First-principles data

Formula  Space group  Case  Functional  Remark  Result
TaSbO$_{5}$  I4mm  -  GGA-PBE  -  volume 18.8 Å³ per atom
PbCdSe$_{2}$  I4/mcm  -  GLLB-SC  -  electron effective mass 0.27 electron masses
Zn$_{2}$HfSiO$_{6}$  R3  -  PBE0@PBE  -  calculated band gap 6.18 eV
HfS$_{3}$  -  ultrathin sheet, under an in-plane biaxial strain of +0.8%  r²SCAN  -  ionization energy 6.25 eV
MnCoPd$_{3}$Pt$_{3}$  Pmm2  lattice parameters set to MnCoPd$_{3}$Fe$_{3}$ values  GGA-PBEsol  -  density of states within about 0.2 eV of the Fermi level 1.199 states/eV per atom; spin polarisation near the Fermi level -35.98 %; largest spin moment on one atom 3.632 μB
NaLaHf2O6  I-42m  -  SevenNet-l3i5 (machine-learned potential)  -  formation energy -3.27 eV per atom
CoZnO2  P3m1  -  MACE-MPA-0 (machine-learned potential)  not the ground state  volume 12.4 Å³ per atom
Ta$_{3}$Zr$_{2}$C$_{3}$Si$_{2}$  R3m  -  GGA-PBEsol  -  formation energy -0.63 eV per atom